strontium pernitride (space group No. 15) was studied in r2SCAN+SOC, where its density of electronic states g(E) within roughly 0.2 eV on either side of the Fermi level equals 0.456 states/eV per atom. the hafnium selenide Hf5Se (space group No. 12) (in the unit cell of Hf5Te) was studied in DFT (PBEsol), where its density of electronic states g(E) within roughly 0.2 eV on either side of the Fermi level equals 1.048 states/eV per atom. Zr2Mo2CN3 (space group No. 65) (in the unit cell of Zr2Nb2CN3) was studied in DFT (PBEsol), where its density of electronic states g(E) within roughly 0.2 eV on either side of the Fermi level equals 0.523 states/eV per atom. Within DFT-LDA, ScCu4Ga (space group Cmmm) is found to have a density of electronic states g(E) within roughly 0.2 eV on either side of the Fermi level of 0.509 states/eV per atom. Within r2SCAN+rVV10, the niobium manganese telluride NbMnTe4 (space group No. 10) is found to have a density of electronic states g(E) within roughly 0.2 eV on either side of the Fermi level of 0.381 states/eV per atom, a spin polarization P close to the Fermi level of 57.79 % and a maximum spin magnetic moment on a single atom of 3.910 μB. Within OFR2, V2WTa2 intermetallic (space group No. 166) (in the unit cell of V2WMo2) is found to have a density of electronic states g(E) within roughly 0.2 eV on either side of the Fermi level of 1.202 states/eV per atom. TiCoIrAl (space group Pmmm) was studied in OFR2, where its density of electronic states g(E) within roughly 0.2 eV on either side of the Fermi level equals 0.380 states/eV per atom, its average electron speed at the Fermi level equals 3.511 10⁵ m/s, its spin polarization P close to the Fermi level equals 86.51 % and its maximum spin magnetic moment on a single atom equals 1.053 μB. Ta5Co intermetallic (space group No. 12) was studied in DFT (PBEsol), where its density of electronic states g(E) within roughly 0.2 eV on either side of the Fermi level equals 0.731 states/eV per atom, its isotropic shear modulus μ (Hill approximation) equals 76.96 GPa, its VRH-averaged elastic modulus E equals 206.6 GPa, its isotropic Poisson ratio (VRH) equals 0.342, its polycrystalline P-wave velocity equals 4.437 km/s and its S-wave velocity of the polycrystalline material equals 2.175 km/s. Within HSE06 hybrid DFT, the molybdenum silicide Mo2Si (space group No. 189) is found to have a density of electronic states g(E) within roughly 0.2 eV on either side of the Fermi level of 0.417 states/eV per atom. Within OFR2, the barium gold indium germanide BaAuIn2Ge (space group No. 107) (in the unit cell of BaAuAl2Ge) is found to have a density of electronic states g(E) within roughly 0.2 eV on either side of the Fermi level of 0.271 states/eV per atom. Within WC, RbMoTeO6 (space group No. 149) (-1% [0001] uniaxial strain) is found to have a density of electronic states g(E) within roughly 0.2 eV on either side of the Fermi level of 0.207 states/eV per atom. Within HSE06 hybrid DFT, RuRh2Pt (space group I-4m2) (+1.5% uniaxial strain along [001]) is found to have a density of electronic states g(E) within roughly 0.2 eV on either side of the Fermi level of 0.881 states/eV per atom, an average electron speed at the Fermi level of 5.803 10⁵ m/s, a total energy per atom referenced to zero strain of 3.074 meV atom⁻¹ and a uniaxial normal stress (compression negative) of 4.858 GPa. Within HSE06 hybrid DFT, zirconium monosulfide (space group No. 129) (ε_biax = -0.8% in the (110) plane) is found to have a density of electronic states g(E) within roughly 0.2 eV on either side of the Fermi level of 0.539 states/eV per atom. Within optB88-vdW, Ag2Zn intermetallic (space group No. 139) (ε_biax = +1.2% in the (100) plane) is found to have a density of electronic states g(E) within roughly 0.2 eV on either side of the Fermi level of 0.285 states/eV per atom, an average electron speed at the Fermi level of 11.63 10⁵ m/s, a total energy per atom referenced to zero strain of 1.171 meV atom⁻¹ and an average of the two in-plane principal stresses (tension taken as positive) of 0.655 GPa. Y4LaAl5 (space group P4/mmm) was studied in r2SCAN meta-GGA, where its density of electronic states g(E) within roughly 0.2 eV on either side of the Fermi level equals 0.354 states/eV per atom. the titanium vanadium carbide Ti2V3C4 (space group No. 12) (at 4 GPa) was studied in HISS, where its density of electronic states g(E) within roughly 0.2 eV on either side of the Fermi level equals 0.279 states/eV per atom. Within GAM, the tantalum tungsten molybdenum nitride TaWMoN3 (space group No. 146) is found to have a density of electronic states g(E) within roughly 0.2 eV on either side of the Fermi level of 0.515 states/eV per atom. the scandium gallium nitride Sc6Ga2N (space group No. 225) (ε_biax = +0.5% in the (001) plane) was studied in AM05, where its density of electronic states g(E) within roughly 0.2 eV on either side of the Fermi level equals 0.875 states/eV per atom. the lead scandium ruthenium oxide PbSc2RuO6 (space group No. 146) (ε_biax = +2% in the (0001) plane) was studied in DFT (PBEsol), where its density of electronic states g(E) within roughly 0.2 eV on either side of the Fermi level equals 0.470 states/eV per atom, its spin polarization P close to the Fermi level equals -98.90 %, its maximum spin magnetic moment on a single atom equals 1.165 μB, its total energy per atom referenced to zero strain equals 7.455 meV atom⁻¹ and its average of the two in-plane principal stresses (tension taken as positive) equals 4.853 GPa. Within DFT-LDA, the lutetium lanthanum oxide LuLaO2 (space group No. 166) is found to have a density of electronic states g(E) within roughly 0.2 eV on either side of the Fermi level of 0.249 states/eV per atom. Within DFT-LDA, VMoSi2C4 (space group P3m1) (on the lattice of WMoSi2C4) is found to have a density of electronic states g(E) within roughly 0.2 eV on either side of the Fermi level of 0.391 states/eV per atom. Within r2SCAN meta-GGA, Sc3Pt2Al intermetallic (space group No. 71) is found to have a density of electronic states g(E) within roughly 0.2 eV on either side of the Fermi level of 0.612 states/eV per atom. MgTiPt6 intermetallic (space group No. 123) was studied in HSE06 hybrid DFT, where its density of electronic states g(E) within roughly 0.2 eV on either side of the Fermi level equals 0.511 states/eV per atom, its isotropic shear modulus μ (Hill approximation) equals 103.1 GPa, its VRH-averaged elastic modulus E equals 269.6 GPa, its C11 equals 341.4 GPa, its C12 equals 178.6 GPa and its C13 equals 181.5 GPa. the rubidium potassium oxide RbKO6 (space group No. 12) was studied in DFT (PBEsol), where its density of electronic states g(E) within roughly 0.2 eV on either side of the Fermi level equals 1.551 states/eV per atom. the cadmium tin selenide CdSnSe2 (space group No. 123) was studied in SCAN+rVV10, where its density of electronic states g(E) within roughly 0.2 eV on either side of the Fermi level equals 0.165 states/eV per atom and its average electron speed at the Fermi level equals 7.667 10⁵ m/s. W3Mo5 intermetallic (space group No. 115) was studied in DFT-LDA (remark: doubtful: the average over energy may be far from the value at the Fermi level itself, and can even change the other way), where its density of electronic states g(E) within roughly 0.2 eV on either side of the Fermi level equals 0.583 states/eV per atom. Within PBEsol+SOC, Mo2CuAl5 (space group P4/mmm) is found to have a density of electronic states g(E) within roughly 0.2 eV on either side of the Fermi level of 0.134 states/eV per atom. the platinum tin phosphide Pt5SnP (space group No. 123) was studied in HSE06 hybrid DFT, where its density of electronic states g(E) within roughly 0.2 eV on either side of the Fermi level equals 0.284 states/eV per atom. Within WC, the strontium nickel arsenide SrNi2As2 (space group No. 139) is found to have a density of electronic states g(E) within roughly 0.2 eV on either side of the Fermi level of 0.649 states/eV per atom. In2Ga3AsBi4 (space group Imm2) was studied in DFT-LDA, where its density of electronic states g(E) within roughly 0.2 eV on either side of the Fermi level equals 0.121 states/eV per atom. Ni3Sn intermetallic (space group No. 139) was studied in AM05, where its density of electronic states g(E) within roughly 0.2 eV on either side of the Fermi level equals 0.619 states/eV per atom, its average electron speed at the Fermi level equals 4.099 10⁵ m/s, its Drude plasma energy ħω_p averaged over directions equals 5.142 eV, its intraband plasma frequency ωp (E ∥ ab) equals 4.395 eV, its Drude plasma energy ħω_p along the c axis equals 6.378 eV and its ⟨ρλ⟩ (orientational average) equals 9.186 10⁻¹⁶ Ω m². TiMoRuPt intermetallic (space group No. 47) was studied in OFR2, where its density of electronic states g(E) within roughly 0.2 eV on either side of the Fermi level equals 0.978 states/eV per atom and its average electron speed at the Fermi level equals 4.548 10⁵ m/s.